Computed values

ScHf3N4 (Pm-3m) by r²SCAN -> square root of the Fermi-surface average of v_F² 10.67 10⁵ m/s, ωp,a 8.03 eV, b-axis plasma energy ħω_p 8.03 eV, ωp,c 8.03 eV
YZnPO (R-3m) by r²SCAN+rVV10 -> V/N 16 Å^3/atom
EuLu2O4 (europium lutetium oxide) (Pnma) by derived from displacements and Berry phases for the dielectric response (r²SCAN) -> average frequency of the IR-active modes 188 1/cm
NaSrZrSbO6 (F-43m) by r²SCAN -> V/N 13 Å^3/atom
ordered MgSe0.5S0.5 (Pna2_1), temperature: 300 by derived from AMSET without the carriers' screening of phonons (r²SCAN's bands fitted to HSE06's, with spin-orbit coupling), and from the phonons' Boltzmann equation (r²SCAN) -> dimensionless figure of merit at 600 K, optimised over electron concentration, with the phonon thermal conductivity scaled from 300 K 0.0305
beta-HfF4 by r²SCAN with the gap of HSE06, with independent particles -> film extinction coefficient at 193 nm 0.00, film refractive index at 193 nm 1.70
Tl4As2S5 (Cm) by HSE06+D3 -> calculated min. direct gap 1.82 eV, calculated E_gap with SO coupling 1.18 eV, mass density 6.58 g/cm³, E_compound − E_competing phases 43 meV/atom
KAuTe (P63/mmc), (11-23) surface by r²SCAN+rVV10 -> γ_surf 0.4 J m-2
ordered CdSe0.2S0.8 (Cmc2_1) by r²SCAN -> ΔHf -0.8 eV/atom
NdAsO4 (P21/c) by r²SCAN (remark: 4f moments left out) -> total magnetic moment per atom 0.0 μB per atom
AgBi4Te7 (silver bismuth telluride) (P-3m1) by HSE06+D3 -> ΔHf -0.2 eV/atom
Li2In2GeS6 (Cc) by r²SCAN -> r2SCAN-calculated ε_inf 4.91